formula  symmetry  functional  calculated band gap Eg [eV]
Zn(HSO4)2  P2_1/c  HSE06  7.12